Simulation summary

Calculations on a (10-10)-oriented surface of Ti3CN2 [P-3m1] (5.2 Å film) with r²SCAN (remark: doubtful: it includes the strain energy of another functional's geometry) yield a surface energy γ of 3.21 J/m^2. Calculations on a (11-20)-oriented surface of SnNaN [P63mc] (5.0 Å film) with r2SCAN+D3(BJ) yield a conduction band minimum below the vacuum level of 3.20 eV. With HSE06@PBE, we obtain for the (100) surface of CsRbO2 [Imm2] (10.5 Å film) a calculated bandgap of 2.40 eV. Calculations on Ga incorporated on the Sn sublattice in Hf2CSn MAX phase (1 in 8) with r²SCAN yield a N(E) within ~0.4 eV of E_F of 0.317 states/eV per atom. With r²SCAN, we obtain for NbBiNa2O6 [Fm-3m] a density of 5.634 g/cm³, an average nearest-neighbor distance of 2.151 angstrom, a unit-cell edge length a of 8.058 angstrom and an average bond length from Na to its 12 closest atoms of 2.849 angstrom. Calculations on a neutral S vacancy (site 1 of 2) in Cd3SSe2 [Cm] (36-atom cell) with r²SCAN yield a mean outward relaxation of the nearest neighbours around the defect of -0.250 angstrom and a largest atomic shift in the host crystal of 0.647 angstrom. With GGA-PBEsol, we obtain for a (010)-oriented surface of AlGaAsP [Cm] (5.9 Å film) a calculated lowest direct bandgap of 0.362 eV. With GGA-PBEsol, we obtain for a (001)-oriented film of silicon dioxide (SiO2) (about 8 Å thick, with Hf for the outermost Si) a calculated bandgap of 1.04 eV. Calculations on Ga incorporated on the Si sublattice (site 2 of 2) in SnGe2Si3N8 [C2] (1 in 6) with mBJ yield a M_tot per cell of 1 Bohr magnetons and a largest local magnetic moment (spin contribution) of 0.563 Bohr magnetons. With GGA-PBE, we obtain for a (010)-oriented surface of FeTeS [P21/c] (5.9 Å film) (remark: doubtful) an ionisation energy of 4.68 eV. Calculations on SnGe2N4 [P21/m] with GGA-PBE yield a m_e* of 0.18 m_0. Calculations on AlGaIn2Sb3As [Cm] with PET-OMAD-S (machine-learned potential) yield a mean atomic volume of 30.0 Å³/atom. With GGA-PBEsol, we obtain for a (100)-oriented surface of ordered Hf0.5Zr0.5C [P4/nmm] (9.8 Å film) an electron work function of 3.46 eV. Calculations on the (010) surface of HfMoP2 [Imm2] (5.1 Å film) with GGA-PBE yield an electron work function of 4.33 eV. With HSE06@PBE, we obtain for a (11-20)-oriented surface of MgPbSSe [R3m] (4.0 Å film) a conduction band minimum below the vacuum level of 2.54 eV. With r²SCAN, we obtain for F substituting for O (site 4 of 4) in Re3MoO12 [P4/mmm] (1 in 24) a N(E) within ~0.4 eV of E_F of 0.223 states/eV per atom. Calculations on a (110)-oriented surface of rocksalt lithium chloride [Fm-3m] (20.0 Å film) with GGA-PBE yield a conduction band minimum below the vacuum level of 1.58 eV. Calculations on ordered PbS0.5Te0.5 [Pmm2] with r²SCAN yield a mean atomic volume of 31.9 Å³/atom. With DFT-LDA, we obtain for a 2D form of Bi2Sb4Te9 [C2/m] (1 layer) a conduction band minimum below the vacuum level of 4.50 eV. Calculations on a (11-20)-oriented surface of GaAlAsBi [R3m] (8.4 Å film) with DFT-LDA yield a surface energy γ of 0.51 J/m^2. Calculations on a 2D form of BiSbSe2Te [R3m] (2 layers) with HSE06@PBE yield an ionisation energy of 5.51 eV. Calculations on a (0001) film of Co (about 12 Å thick, with Ir for the outermost Co) with GGA-PBE yield an electron work function of 5.10 eV. Calculations on a neutral Ni vacancy in ilmenite-type nickel titanium oxide (40-atom cell) with GGA-PBE (remark: doubtful) yield a M_tot per cell of 12 Bohr magnetons. Calculations on a (111)-oriented surface of antifluorite magnesium germanide [Fm-3m] (11.0 Å film) with HSE06+D3(BJ) yield a calculated bandgap of 0.95 eV. Experimentally, bulk Mg2Ge (antifluorite, Fm-3m) has a band gap of 0.54 eV (298 K, indirect). With GGA-PBE, we obtain for a (100)-oriented surface of ordered Ga0.2Al0.8As [Imm2] (6.0 Å film) a calculated bandgap of 0.26 eV. Calculations on Hg incorporated on the In sublattice in LiInO [P4/mmm] (1 in 8) with GGA-PBE yield a N(E) within ~0.4 eV of E_F of 0.184 states/eV per atom. Calculations on the (001) surface of CrB-type CaSi [Cmcm] (9.7 Å film) with GGA-PBEsol yield a surface energy γ of 0.91 J/m^2. Calculations on Sn2MgGeO4 [Pm] with optB88-vdW (remark: doubtful: it includes the strain energy of another functional's geometry) yield a formation energy of -1.66 eV atom⁻¹. With GGA-PBEsol, we obtain for a (100)-oriented surface of hafnium germanate (HfGeO4) [Cmmm] (9.8 Å film) a conduction band minimum below the vacuum level of 6.99 eV. Calculations on In4TeSeS2 [Pm] with r2SCAN+D3(BJ) yield a m_e* of 0.14 m_0. Calculations on GeSi8C3 [P3m1] with GGA-PBEsol yield a N(E) within ~0.4 eV of E_F of 0.218 states/eV per atom. With r²SCAN, we obtain for a neutral O vacancy (4-fold site) in Sr2GaSbO6 [I4/m] (40-atom cell) a mean outward relaxation of the nearest neighbours around the defect of 0.003 angstrom and a largest atomic shift in the host crystal of 0.217 angstrom.